ethyl thiol on an unpassivated platinum (111) surface, molecular adsorption, coverage 0.94 nm⁻² by r2SCAN+rVV10 -> shortest adsorbate–surface S–Pt distance 2.27 Å, largest S-C bond length change upon adsorption 0.016 Å, largest S-H bond length change upon adsorption 0.011 Å, largest C-H bond length change upon adsorption 0.010 Å